| Compound | Symmetry | System | Functional | Result |
|---|---|---|---|---|
| KLi2F3 | Immm | - | HSE06 | longest center-to-vertex distance in the K coordination polyhedron 3.473 Å |
| K2PtS2 | Cmc21 | - | r2SCAN | longest center-to-vertex distance in the K coordination polyhedron 4.198 Å |
| Rb2K2SeS | Pmn21 | +0.5% equibiaxial strain in (010) | r2SCAN | longest center-to-vertex distance in the K coordination polyhedron 3.310 Å; ε_zz (z normal to the (010) plane) -0.452 % |
| K2HfF4BrCl | Cm | at a pressure of 1.5 GPa | r2SCAN | longest center-to-vertex distance in the K coordination polyhedron 2.781 Å; ΔV/V -7.211 % |